Compound & Symmetry & Case & Theory & Remark & Result \\
\hline
wurtzite GaN & P6$_3$mc & N on the Ga site ($\mathrm{N_{Ga}}$), μ$_{tot}$(q = 0) = 0 μB, μ$_{tot}$(q = -1) = 1 μB, q = 0 in a metastable atomic configuration & r²SCAN + one-dimensional multiphonon theory with HSE06 coupling & such values missed their lab check badly, and real capture can be far faster & direct non-radiative multiphonon capture cross-section for electrons at 300 K, defect initially in charge state 0 2.9e-15 cm² \\
α-PbO$_2$ phase of TiO$_2$ with 1 tellurium in place of titanium per 16 formula units & - & sp. gr. C2, zero external stress & r²SCAN+rVV10 & not checked against measurements; the α-PbO2-type cell's phonons weren't tested & shortest cell length 4.579 angstrom; intermediate lattice parameter 4.923 angstrom; longest lattice parameter 5.512 angstrom; unit-cell volume per formula unit (V/Z) 31.06 Å3; maximum ionic displacement relative to the ideal sites 0.25 angstrom \\